## monoclinic HfO2 (P2_1/c), oxygen vacancy defect neighboring a lanthanum dopant on a hafnium site, on O bonded to 3 Hf at 2.08 Å on average, magnetization 0 μB per cell at charge +1 and 1 μB per cell at charge 0
DFT-r2SCAN results
remark: this method missed its lab check
(+/0) thermodynamic transition level above the valence band edge: 3.16 eV
(+/0) thermodynamic transition level below the conduction band edge: 1.42 eV

## Cl_S in free-standing monolayer 2H-MoS2 under 4% biaxial tensile strain
dielectric-dependent range-separated hybrid r2SCAN results
remark: depends on the cell's size; such values missed their lab check
(+/0) thermodynamic transition level above the valence band edge: 1.02 eV
(+/0) thermodynamic transition level below the conduction band edge: 0.74 eV
CTL (+1/0) w.r.t. vacuum: -5.34 eV

## h-BN, nickel dopant on a boron site
DD-RSH-CAM results
remark: less sure for a partly filled d or f shell; a charge may not be stable; this method missed its lab check
(2+/+) thermodynamic transition level above the valence band edge: 0.03 eV
(2+/+) thermodynamic transition level below the conduction band edge: 6.70 eV
(-/2-) thermodynamic transition level above the valence band edge: 6.65 eV
(-/2-) thermodynamic transition level below the conduction band edge: 0.08 eV

## InGaZnO4 (P2/m), vacancy of O next to a vacancy of Zn, with its cations ordered, on the O site with 2 Ga + 2 Zn neighbours at a mean 1.99 Å, net spin 0 μB at charge +2 and 1 μB at charge +1, in a metastable form at charge +1
DFT-HSE06 results
remark: one charge is never the lowest (negative U)
(2+/+) thermodynamic transition level above the valence band edge: 2.94 eV
(2+/+) thermodynamic transition level below the conduction band edge: 0.08 eV

## 3C-SiC, phosphorus dopant on a silicon site
r2SCAN with HSE06 band edges + a hydrogenic model with r2SCAN's band mass results
remark: this method missed its lab check
(+/0) thermodynamic transition level above the valence band edge: 2.19 eV
(+/0) thermodynamic transition level below the conduction band edge: 0.04 eV
experiment: SiC (4H, P63mc): defect level below the conduction band 53 meV (for P, 300 K, donor, hexagonal site); SiC (6H, P63mc): defect level below the conduction band 130 meV (for P, donor, cubic Si site)

## tungstenite (WS2) (P6_3/mmc), arsenic dopant on a sulfur site
DD-RSH-CAM results
remark: may be too deep; this method missed its lab check
(0/-) thermodynamic transition level above the valence band edge: 0.14 eV
(0/-) thermodynamic transition level below the conduction band edge: 1.48 eV

## 2H-WSe2 (P6_3/mmc), palladium dopant on a tungsten site
G₀W₀@r2SCAN + r2SCAN+rVV10 relaxation energies results
remark: less sure for a partly filled d or f shell; not converged with the cell's size; not checked against measurements
(+/0) thermodynamic transition level above the valence band edge: 0.24 eV
(0/-) thermodynamic transition level above the valence band edge: 0.71 eV

## an adatom of In on free-standing monolayer 2H-MoTe2
rev-vdW-DF2 results
remark: such values missed their lab check
(+/0) thermodynamic transition level above the valence band edge: 0.79 eV
(+/0) thermodynamic transition level below the conduction band edge: 0.32 eV
CTL (+1/0) w.r.t. vacuum: -4.29 eV
(0/-) thermodynamic transition level above the valence band edge: 1.40 eV
(0/-) thermodynamic transition level below the conduction band edge: -0.29 eV
CTL (0/-1) w.r.t. vacuum: -3.68 eV

## beta-Si3N4, nitrogen vacancy defect neighboring a silicon-on-nitrogen antisite defect, charge-state-specific ground-state geometry
DD-r2SCAN results
remark: its two charges lie on unlike sites or axes; not checked against measurements
(0/2-) thermodynamic transition level above the valence band edge: 4.22 eV
shift per unit pressure of the (0/-2) defect level measured from the valence band edge, E_T − E_V: -3 meV/GPa
linear pressure coefficient of E_CBM − ε(0/-2): 18 meV/GPa